Computed values

| crystal | case | theory | remark | thermochemical threshold at 0 K [eV] |
|---|---|---|---|---|
| the gas-phase dissociative electron attachment e⁻ + HCNH → HCN + H⁻ | parent molecule: iminomethyl radical | ωB97M-V//ωB97X-D3(BJ) | not checked against measurements | 0.02 |
| gas-phase ion-pair formation e⁻ + HfCl4(thf) → HfCl4⁻ + THF⁺ + e⁻ | thf: tetrahydrofuran | PBE0-D3(BJ)//ωB97X-D3(BJ) | not checked against measurements | 8.83 |
| gas-phase dissociative electron attachment e⁻ + AlCl2(NEtMe) → AlCl2 + NEtMe⁻ | - | r2SCAN-D4//ωB97X-D3(BJ) | not checked against measurements | 3.15 |
| gas-phase dissociative ionization e⁻ + n-C6H14 → nBu⁺ (rearranged) + C2H5 + 2 e⁻ | parent molecule: hexane | CCSD(T)//ωB97X-D3(BJ) | - | 10.87 |
| gas-phase EI fragmentation WF3 + e⁻ → [WF2]⁺ + F + 2e⁻ | - | ωB97M-V//ωB97X-D3(BJ) | not checked against measurements; a ground state's spin is unsure | 13.86 |
| gas-phase dissociative electron attachment e⁻ + InBr3(thf) → InBr2(thf)⁻ + Br | thf: tetrahydrofuran | B2GP-PLYP-D3(BJ)//ωB97X-D3(BJ) | not checked against measurements | 0.55 |
| dissociative electron attachment to gas-phase CF3CH=CHCF3 forming CF3CHCHCF2⁻ + F | parent molecule: (E)-1,1,1,4,4,4-hexafluoro-2-butene | ωB97M-V//ωB97X-D3(BJ) | not checked against measurements | 3.25 |
| the gas-phase dissociative electron attachment e⁻ + CI4 → CI3⁻ + I | - | B2GP-PLYP-D3(BJ)//ωB97X-D3(BJ) | not checked against measurements | -0.71 |
| the gas-phase dissociative ionization e⁻ + GeH2(NHMe2) → GeH2 + HNMe2⁺ + 2 e⁻ | - | ωB97M-V//ωB97X-D3(BJ) | not checked against measurements | 9.35 |
| gas-phase ion-pair process e⁻ + Mg(CF3)2 → Mg(CF3)⁺ + CF3⁻ + e⁻ | - | ωB97M-V//ωB97X-D3(BJ) | not checked against measurements | 8.50 |
| electron-impact dissociative attachment of TaOF3 gas forming TaOF2 and F⁻ | - | ωB97M-V//ωB97X-D3(BJ) | not checked against measurements | 3.20 |
| electron-impact ion-pair formation from gas-phase GeClBr3 giving GeBr3⁺ and Cl⁻ | - | ωB97M-V//ωB97X-D3(BJ) | not checked against measurements | 8.18 |
| electron-impact ion-pair formation from gas-phase MnBr2 giving MnBr⁺ and Br⁻ | - | B2GP-PLYP-D3(BJ)//ωB97X-D3(BJ) | not checked against measurements | 8.41 |
| gas-phase dissociative electron attachment e⁻ + Si(OH)(OtBu)3 → Si(OH)(OtBu)2⁻ + OtBu | - | r2SCAN-D4//ωB97X-D3(BJ) | not checked against measurements | 3.97 |
| the gas-phase dissociative electron attachment e⁻ + CH2NH2 → NH2⁻ + CH2 | parent molecule: aminomethyl radical | B2GP-PLYP-D3(BJ)//ωB97X-D3(BJ) | not checked against measurements | 3.66 |
| gas-phase ion-pair formation e⁻ + MgCp → Mg⁺ + Cp⁻ + e⁻ | - | ωB97M-V//ωB97X-D3(BJ) | not checked against measurements | 7.62 |